Calculated properties

MACE-MPA-0 (machine-learned potential) run on Ge2BiSbTe5 in Cm finished: excess enthalpy over a mechanical mixture of Cm Ge2Sb2Te5 and Cm Ge2Bi2Te5 = 0.324 meV atom⁻¹